Relaxed structures from a DFT study of iPr-amd adsorbed on Al/Cu-terminated θ-CuAl2(101)

They can include metastable forms and reference structures, such as a clean host or a free molecule. Learned potentials proposed many of the starting structures, and made any amorphous part.

A slab (Al64C8Cu32H17N2), relaxed in rev-vdW-DF2 with the first 40 atoms held:
123
Lattice="14.366 0 0 -5.9777 13.0633 0 0 0 25" pbc="T T F"
Al 4.841 0.175 6
Al 9.481 1.808 6
Al -0.245 3.441 6
Al 4.395 5.074 6
Al 9.035 6.707 6
Al -0.691 8.339 6
Al 3.949 9.972 6
Al 8.589 11.605 6
Cu 0.677 1.055 6.348
Cu 5.317 2.688 6.348
Cu 9.958 4.321 6.348
Cu 0.232 5.954 6.348
Cu 4.872 7.587 6.348
Cu 9.512 9.22 6.348
Cu -0.214 10.852 6.348
Cu 4.426 12.485 6.348
Al 12.49 0.901 6.696
Al 2.764 2.534 6.696
Al 7.404 4.167 6.696
Al -2.322 5.8 6.696
Al 2.318 7.433 6.696
Al 6.958 9.066 6.696
Al -2.768 10.699 6.696
Al 1.872 12.332 6.696
Al 7.045 1.556 7.896
Al 11.685 3.189 7.896
Al 1.959 4.822 7.896
Al 6.599 6.455 7.896
Al -3.127 8.088 7.896
Al 1.513 9.721 7.896
Al 6.153 11.353 7.896
Al -3.573 12.986 7.896
Cu 4.492 1.402 8.244
Cu 9.132 3.035 8.244
Cu -0.594 4.668 8.244
Cu 4.046 6.301 8.244
Cu 8.686 7.934 8.244
Cu -1.04 9.567 8.244
Cu 3.6 11.2 8.244
Cu 8.24 12.833 8.244
Al 10.035 0.64 8.593
Al 0.305 2.275 8.581
Al 4.961 3.915 8.591
Al 9.547 5.557 8.607
Al -0.122 7.172 8.575
Al 4.525 8.802 8.612
Al 9.135 10.44 8.582
Al -0.573 12.08 8.583
Al -2.349 5.747 9.736
Al -2.797 10.669 9.723
Al 12.474 0.849 9.767
Al 2.739 2.476 9.753
Al 7.385 4.128 9.813
Al 2.303 7.379 9.761
Al 6.957 9.018 9.79
Al 1.861 12.277 9.765
Cu 3.642 0.092 10.144
Cu 8.278 1.724 10.149
Cu -1.458 3.359 10.146
Cu 3.182 4.993 10.146
Cu -1.886 8.254 10.115
Cu 2.755 9.889 10.145
Cu 7.389 11.53 10.139
Cu 7.818 6.665 10.268
Al 5.748 1.475 10.492
Al 10.358 3.142 10.52
Al 0.622 4.782 10.491
Al 5.294 6.424 10.505
Al 9.925 8.083 10.518
Al 0.209 9.687 10.497
Al 4.85 11.321 10.498
Al -4.894 12.969 10.505
Al 4.893 3.795 11.542
Al 9.549 5.479 11.621
Al -0.21 7.123 11.637
Al 4.506 8.748 11.613
Al 9.099 10.405 11.633
Al 9.967 0.569 11.657
Al 0.236 2.212 11.654
Al -0.652 11.991 11.66
Cu 7.441 0.309 12.043
Cu 12.076 1.975 12.038
Cu 2.346 3.603 12.021
Cu -2.711 6.886 11.998
Cu 1.927 8.502 12.026
Cu 6.563 10.158 12.03
Cu -3.183 11.794 12.03
Cu 6.984 5.197 12.128
Al 12.061 4.49 12.332
Al 2.211 6.09 12.325
Al -2.564 9.451 12.254
Al 1.908 10.997 12.348
Al 2.772 1.222 12.354
Al 7.403 2.789 12.356
Al 6.53 12.648 12.359
Al 7.263 7.874 12.564
H 4.537 6.202 13.432
N 6.504 6.513 13.875
H 10.069 8.743 13.951
N 8.367 7.667 14.191
C 5.131 6.238 14.368
H 5.505 4.093 14.561
H 4.684 8.354 14.654
H 10.713 6.439 14.793
C 7.511 6.835 14.752
C 9.545 8.28 14.809
H 3.86 4.607 14.992
C 4.924 4.885 15.057
C 4.569 7.4 15.192
H 8.479 10.132 15.21
H 3.495 7.244 15.372
C 10.549 7.313 15.441
H -2.849 7.827 15.548
C 9.142 9.429 15.737
H 5.195 4.896 16.121
H 8.082 5.269 16.069
C 7.624 6.27 16.135
H -4.328 9.978 16.062
H 5.064 7.497 16.17
H 10.249 6.963 16.438
H 6.643 6.15 16.601
H 8.617 9.069 16.635
H 8.247 6.896 16.777

A slab (Al64C8Cu32H17N2), relaxed in rev-vdW-DF2 with the first 40 atoms held:
123
Lattice="14.366 0 0 -5.9777 13.0633 0 0 0 25" pbc="T T F"
Al 4.841 0.175 6
Al 9.481 1.808 6
Al -0.245 3.441 6
Al 4.395 5.074 6
Al 9.035 6.707 6
Al -0.691 8.339 6
Al 3.949 9.972 6
Al 8.589 11.605 6
Cu 0.677 1.055 6.348
Cu 5.317 2.688 6.348
Cu 9.958 4.321 6.348
Cu 0.232 5.954 6.348
Cu 4.872 7.587 6.348
Cu 9.512 9.22 6.348
Cu -0.214 10.852 6.348
Cu 4.426 12.485 6.348
Al 12.49 0.901 6.696
Al 2.764 2.534 6.696
Al 7.404 4.167 6.696
Al -2.322 5.8 6.696
Al 2.318 7.433 6.696
Al 6.958 9.066 6.696
Al -2.768 10.699 6.696
Al 1.872 12.332 6.696
Al 7.045 1.556 7.896
Al 11.685 3.189 7.896
Al 1.959 4.822 7.896
Al 6.599 6.455 7.896
Al -3.127 8.088 7.896
Al 1.513 9.721 7.896
Al 6.153 11.353 7.896
Al -3.573 12.986 7.896
Cu 4.492 1.402 8.244
Cu 9.132 3.035 8.244
Cu -0.594 4.668 8.244
Cu 4.046 6.301 8.244
Cu 8.686 7.934 8.244
Cu -1.04 9.567 8.244
Cu 3.6 11.2 8.244
Cu 8.24 12.833 8.244
Al 10.025 0.65 8.585
Al 0.309 2.291 8.586
Al 4.953 3.914 8.585
Al 9.571 5.527 8.611
Al -0.134 7.188 8.575
Al 4.506 8.808 8.586
Al 9.144 10.441 8.591
Al -0.576 12.081 8.58
Al 12.472 0.849 9.722
Al 2.747 2.499 9.75
Al -2.355 5.792 9.704
Al 2.294 7.386 9.739
Al -2.774 10.663 9.745
Al 7.376 4.115 9.766
Al 6.937 9.011 9.764
Al 1.848 12.275 9.767
Cu 3.64 0.104 10.147
Cu 8.273 1.73 10.144
Cu 3.177 4.995 10.13
Cu 2.741 9.888 10.147
Cu 7.375 11.524 10.145
Cu -1.436 3.412 10.19
Cu 7.822 6.621 10.153
Cu -1.861 8.256 10.174
Al 5.722 1.534 10.515
Al 10.372 3.194 10.537
Al 5.277 6.416 10.505
Al 9.878 8.097 10.474
Al 4.819 11.323 10.517
Al -4.887 12.936 10.504
Al 0.594 4.973 10.59
Al 0.186 9.617 10.57
Al 0.31 2.232 11.531
Al 9.966 0.595 11.643
Al -0.643 12 11.631
Al 4.883 3.855 11.663
Al 9.546 5.466 11.688
Al 4.435 8.736 11.653
Al 9.051 10.406 11.68
Cu 12.101 1.959 11.946
Cu -2.846 6.92 11.942
Cu 7.436 0.349 12.035
Cu 2.357 3.645 12.031
Cu 6.992 5.247 12.045
Cu 1.911 8.497 12.024
Cu 6.531 10.135 12.037
Cu -3.183 11.8 12.032
Al -0.253 7.109 12.203
Al 2.794 1.248 12.336
Al 7.447 2.863 12.346
Al -1.843 4.711 12.326
Al 2.535 6.161 12.32
Al 6.985 7.75 12.349
Al -2.801 9.413 12.279
Al 1.887 11.016 12.343
Al 6.502 12.637 12.338
H 12.861 2.651 13.881
H -0.269 8.907 13.987
N -1.167 4.65 14.132
N -0.503 6.881 14.151
C -1.346 3.318 14.767
C -0.746 5.739 14.805
C -0.335 8.196 14.838
H 0.8 2.981 14.9
H 10.866 3.548 14.969
H 1.831 8.026 14.981
H -2.488 8.41 15.099
H -0.207 1.629 15.462
C -0.115 2.727 15.457
C 11.718 3.184 15.564
C 0.987 8.375 15.593
C -1.561 8.649 15.642
H 11.542 2.122 15.793
H 1.142 9.447 15.791
H -1.519 9.741 15.774
C -0.479 5.646 16.287
H 0.577 5.372 16.439
H 0.002 3.051 16.499
H 11.728 3.736 16.515
H 1.01 7.849 16.557
H -1.625 8.202 16.643
H -1.101 4.891 16.77
H -0.646 6.599 16.788

A slab (Al64C8Cu32H17N2), relaxed in rev-vdW-DF2 with the first 40 atoms held:
123
Lattice="14.366 0 0 -5.9777 13.0633 0 0 0 25" pbc="T T F"
Al 4.841 0.175 6
Al 9.481 1.808 6
Al -0.245 3.441 6
Al 4.395 5.074 6
Al 9.035 6.707 6
Al -0.691 8.339 6
Al 3.949 9.972 6
Al 8.589 11.605 6
Cu 0.677 1.055 6.348
Cu 5.317 2.688 6.348
Cu 9.958 4.321 6.348
Cu 0.232 5.954 6.348
Cu 4.872 7.587 6.348
Cu 9.512 9.22 6.348
Cu -0.214 10.852 6.348
Cu 4.426 12.485 6.348
Al 12.49 0.901 6.696
Al 2.764 2.534 6.696
Al 7.404 4.167 6.696
Al -2.322 5.8 6.696
Al 2.318 7.433 6.696
Al 6.958 9.066 6.696
Al -2.768 10.699 6.696
Al 1.872 12.332 6.696
Al 7.045 1.556 7.896
Al 11.685 3.189 7.896
Al 1.959 4.822 7.896
Al 6.599 6.455 7.896
Al -3.127 8.088 7.896
Al 1.513 9.721 7.896
Al 6.153 11.353 7.896
Al -3.573 12.986 7.896
Cu 4.492 1.402 8.244
Cu 9.132 3.035 8.244
Cu -0.594 4.668 8.244
Cu 4.046 6.301 8.244
Cu 8.686 7.934 8.244
Cu -1.04 9.567 8.244
Cu 3.6 11.2 8.244
Cu 8.24 12.833 8.244
Al 9.991 0.639 8.584
Al 0.292 2.288 8.595
Al 4.953 3.898 8.609
Al 9.615 5.542 8.609
Al -0.128 7.189 8.578
Al 4.502 8.807 8.595
Al 9.142 10.44 8.587
Al -0.591 12.084 8.583
Al 12.467 0.81 9.72
Al 1.852 12.263 9.722
Al 2.743 2.482 9.763
Al 7.365 4.112 9.792
Al -2.307 5.782 9.767
Al 2.298 7.367 9.77
Al 6.953 8.999 9.765
Al -2.791 10.653 9.765
Cu 3.633 0.09 10.142
Cu 3.19 4.983 10.147
Cu 7.836 6.611 10.112
Cu -1.897 8.272 10.146
Cu 2.74 9.873 10.148
Cu 7.377 11.514 10.148
Cu 8.271 1.775 10.273
Al 10.462 2.965 10.326
Cu -1.457 3.402 10.257
Al 9.924 8.133 10.438
Al 0.646 4.799 10.518
Al 5.299 6.363 10.516
Al 0.197 9.668 10.51
Al 4.853 11.223 10.492
Al -4.89 12.93 10.514
Al 5.733 1.538 10.552
Al 9.958 0.451 11.611
Al 0.303 2.203 11.58
Al 4.918 3.817 11.69
Al -0.216 7.115 11.653
Al 4.427 8.69 11.658
Al 9.062 10.395 11.677
Al -0.677 11.982 11.654
Cu 7.423 0.235 11.953
Cu 12.132 1.82 11.973
Al 9.305 6 12.047
Cu -2.763 6.907 12.009
Cu 1.905 8.482 12.043
Cu 6.552 10.075 12.038
Cu -3.187 11.777 12.046
Cu 2.371 3.61 12.052
Cu 6.986 5.189 12.051
Al 2.813 1.22 12.346
Al 8.717 3.369 12.324
Al 11.475 4.45 12.26
Al 6.96 7.702 12.35
Al 2.322 6.1 12.355
Al -2.765 9.385 12.362
Al 1.862 10.954 12.363
Al 6.464 12.525 12.379
H -0.944 4.324 13.736
H 7.465 1.968 13.93
N 11.5 3.661 14.018
N 9.311 2.845 14.096
C -1.542 4.026 14.625
H -0.856 1.955 14.658
C 10.481 3.097 14.7
C 8.145 2.204 14.782
H 9.12 0.251 14.856
H -2.117 6.096 14.957
H 7.106 4.089 15.087
H 0.322 3.148 15.246
C -0.745 2.876 15.251
C 8.406 0.846 15.445
H 7.46 0.284 15.476
C -1.61 5.283 15.497
C 7.361 3.184 15.659
H -0.586 5.616 15.729
H 6.422 2.711 15.987
C 10.686 2.708 16.142
H 11.075 1.679 16.197
H -1.028 2.66 16.289
H 8.775 0.926 16.474
H -2.133 5.122 16.45
H 11.404 3.366 16.633
H 7.915 3.49 16.558
H 9.751 2.748 16.702

A slab (Al64C8Cu32H17N2), relaxed in rev-vdW-DF2 with the first 40 atoms held:
123
Lattice="14.366 0 0 -5.9777 13.0633 0 0 0 25" pbc="T T F"
Al 4.841 0.175 6
Al 9.481 1.808 6
Al -0.245 3.441 6
Al 4.395 5.074 6
Al 9.035 6.707 6
Al -0.691 8.339 6
Al 3.949 9.972 6
Al 8.589 11.605 6
Cu 0.677 1.055 6.348
Cu 5.317 2.688 6.348
Cu 9.958 4.321 6.348
Cu 0.232 5.954 6.348
Cu 4.872 7.587 6.348
Cu 9.512 9.22 6.348
Cu -0.214 10.852 6.348
Cu 4.426 12.485 6.348
Al 12.49 0.901 6.696
Al 2.764 2.534 6.696
Al 7.404 4.167 6.696
Al -2.322 5.8 6.696
Al 2.318 7.433 6.696
Al 6.958 9.066 6.696
Al -2.768 10.699 6.696
Al 1.872 12.332 6.696
Al 7.045 1.556 7.896
Al 11.685 3.189 7.896
Al 1.959 4.822 7.896
Al 6.599 6.455 7.896
Al -3.127 8.088 7.896
Al 1.513 9.721 7.896
Al 6.153 11.353 7.896
Al -3.573 12.986 7.896
Cu 4.492 1.402 8.244
Cu 9.132 3.035 8.244
Cu -0.594 4.668 8.244
Cu 4.046 6.301 8.244
Cu 8.686 7.934 8.244
Cu -1.04 9.567 8.244
Cu 3.6 11.2 8.244
Cu 8.24 12.833 8.244
Al 10.046 0.64 8.601
Al 0.32 2.289 8.578
Al 4.949 3.914 8.588
Al 9.587 5.543 8.596
Al -0.152 7.179 8.585
Al 4.496 8.806 8.585
Al 9.111 10.454 8.591
Al -0.573 12.072 8.577
Al 12.495 0.878 9.72
Al 2.734 2.494 9.746
Al -2.803 10.654 9.72
Al 7.388 4.122 9.765
Al -2.345 5.754 9.766
Al 2.283 7.373 9.756
Al 6.928 9.021 9.774
Al 1.85 12.273 9.767
Cu 3.642 0.103 10.121
Cu 8.274 1.731 10.139
Cu 3.183 4.992 10.147
Cu -1.938 8.269 10.144
Cu 2.724 9.888 10.146
Cu -1.446 3.366 10.151
Cu 7.833 6.639 10.15
Cu 7.413 11.518 10.262
Al 5.73 1.529 10.504
Al 10.379 3.158 10.495
Al 0.626 4.792 10.513
Al 5.298 6.371 10.49
Al 0.171 9.678 10.495
Al 4.831 11.293 10.472
Al -4.899 12.922 10.546
Al 9.795 8.219 10.599
Al 9.982 0.595 11.592
Al 9.516 5.483 11.632
Al 4.401 8.664 11.56
Al -0.642 12.025 11.622
Al 0.242 2.205 11.657
Al 4.868 3.832 11.665
Al -0.243 7.11 11.656
Cu 7.451 0.342 12.032
Cu 12.086 1.987 12.029
Cu 2.337 3.625 12.037
Cu 6.991 5.213 12.04
Cu -2.783 6.902 12.021
Cu 1.872 8.498 12.029
Cu 6.463 10.05 12.047
Cu -3.126 11.794 11.981
Al 8.975 10.629 12.234
Al 2.811 1.246 12.298
Al -2.779 9.412 12.295
Al 1.783 10.99 12.335
Al 6.495 12.671 12.309
Al 7.416 2.836 12.353
Al 12.044 4.505 12.352
Al 2.301 6.117 12.354
Al 6.971 7.688 12.353
H 4.316 11.351 13.495
N 6.319 11.438 13.875
N 8.618 11.221 14.144
H -3.737 11.552 14.137
C 4.92 11.337 14.423
H 5.076 9.164 14.574
C 7.419 11.375 14.691
H 10.757 0.427 14.786
C -4.504 11.461 14.934
H 1.088 0.537 15.071
H -4.035 9.347 15.121
H 3.505 9.84 15.051
C 4.593 10.001 15.099
C 4.441 12.545 15.237
H 3.339 12.554 15.231
C -4.43 12.8 15.673
H 2.608 -0.001 15.808
C -4.07 10.247 15.755
H -3.056 10.419 16.15
H 4.879 9.957 16.16
C 7.244 11.56 16.173
H 4.767 12.519 16.285
H 7.108 12.629 16.397
H 6.354 11.036 16.526
H 9.636 10.03 16.607
H 8.101 11.193 16.735
H -4.895 12.797 16.666
